First-principles data

Ba4Si23 (space group Pm-3n), (100) surface, ending in 2 Si over 4 Si; DFT-r2SCAN; work function: 4.1 eV
Bi₂Ti₃(0001) surface (space group No. 166), terminated by 2 Bi, with Bi beneath; DFT-r2SCAN; work function: 4.6 eV
Cr₂Si₂Y(001) surface (space group No. 139), Si-terminated, with 2 Cr beneath; DFT-r2SCAN; work function: 4.9 eV
Ni₂P₂Sr(001) surface (space group No. 139), Sr-terminated, with P beneath; DFT-r2SCAN; work function: 3.1 eV
Mo3Ir (space group Pm-3n), (111) surface, ending in 3 Mo over Ir; DFT-r2SCAN; work function: 4.3 eV
sudburyite (PdSb) (space group No. 194), (0001) surface, Pd-terminated, with Sb beneath; DFT-r2SCAN; work function: 4.6 eV
Si₂TeZr₅(110) surface (space group No. 140), terminated by half a plane of Zr, with Zr₂Te₂ beneath; DFT-r2SCAN; work function: 3.2 eV
Ti6Ru7Al16 (space group Fm-3m), (100) surface, ending in 4 Al over 4 Al and Ti; DFT-r2SCAN; work function: 3.8 eV